RPBE predicts that a (101)-oriented YNiSn surface (Pnma) has a RPBE E_ads(N2, molecular) of -0.66 eV.
RPBE predicts that a (010)-oriented LiCaRu4P4 surface (Cmmm) has a RPBE E_ads(N2, molecular) of -0.27 eV and a dissociative chemisorption energy of N2 with fragments on neighbouring sites at the RPBE level of 0.63 eV.
RPBE predicts that a (0001)-oriented YNi4Cu surface (P6/mmm) has a RPBE E_ads(N2, molecular) of -0.31 eV.
RPBE gives a (131)-oriented LaNiGa2 surface (Cmcm) a RPBE E_ads(N2, molecular) of -0.36 eV.